Within RPBE//rev-vdW-DF2, the H-transfer step from adsorbed CH₃N(C)CH₂ to the Ni(111) surface, CH₃N(C)CH₂* → CH₃N(C)CH* + H* (remark: not checked against measurements) is found to have a reaction energy (each species adsorbed separately) of 0.22 eV.
Within optB88-vdW//r2SCAN+rVV10, the reaction Hf(NEtMe)4 → C12H31HfN4* + H* (by C-H scission; Hf(NEtMe)4 = tetrakis(ethylmethylamido)hafnium) at a full inhibitor layer of aniline (bound by aniline → C6H6N* + ½ H2; 2.0 per nm²), less one molecule per cell, on clean (110) facet of W (in-plane cell area 1.48 nm²) (remark: not checked against measurements) is found to have a reaction energy (from the separated reactants to the adsorbed products) of -2.14 eV.
Within RPBE//rev-vdW-DF2, the reaction dmpd* + O* → CH3C(CH2)CC(CH2)CH3* + OH* on Ru(10-11) (dmpd: 2,4-dimethylpentadienyl) (remark: not checked against measurements) is found to have a reaction energy (each species adsorbed separately) of 0.18 eV.
the elementary step CH₂CHCH* → CHCHCH* + H* on the Si-terminated (011) surface of PtSi (axes b < a < c) was studied in RPBE//rev-vdW-DF2 (remark: not checked against measurements), where its reaction energy (each species adsorbed separately) equals 0.39 eV.